Computed values

crystal  space group  theory  remark  total magnetic moment per atom [μB/atom]
ZrTiN2I2  Pmm2  r²SCAN+rVV10  -  0.00
monoclinic Tl₂HgPdF₆  #12  DFT-r2SCAN  -  0.00
hexagonal Na₆GeAs  #187  DFT-PBE  -  0.00
cubic ErH₃  -  DFT-r2SCAN  4f moments left out  0.00
orthorhombic Li₂WO₄·H₂O  #33  r²SCAN+rVV10  -  0.00
cubic MnPdAs  #216  DFT-r2SCAN  -  1.39
orthorhombic HfOs₂B₂  #70  DFT-r2SCAN  -  0.00
ScIr3  P63/mmc  DFT-PBE  -  0.00
tetragonal Au₃NbTe₄  #111  r²SCAN+rVV10  -  0.00
CaFe2F6  Fddd  r²SCAN+U  the magnetic order is undecided  0.00
B2O3  R-3c  DFT-PBE  -  0.00
monoclinic NaY₂InS₄  #10  r²SCAN+rVV10  -  0.00
monoclinic Li₂Mn₃B₂O₇  #9  DFT-r2SCAN  -  0.00
triclinic FeSiO₃  #2  r²SCAN+U  -  0.00
GdNiIr4  Cmmm  DFT-r2SCAN  -  0.57
tetragonal CuGa₂PN₄  #82  DFT-r2SCAN  -  0.00